Computed values

We ran rev-vdW-DF2 on Rh(CH2CHCH2)3* on NH-precovered Rh(111), 5.7 NH nm⁻² (lateral cell area: 1.57 nm²) and found that its r_max(Rh–C), adsorbate-internal bonds is 2.26 angstrom and its longest C-C bond length in the adsorbate is 1.42 angstrom.